Simulation summary

When a defect pair of B replacing Si and Sn replacing Si in alpha-quartz silicon(IV) oxide (charge state -1) is calculated with r2SCAN, the Bader charge of O (one atom 4.2 Å from the defect's centre) is -1.62 e and the Bader charge of Si (one atom 4.6 Å from the defect's centre) is 3.22 e.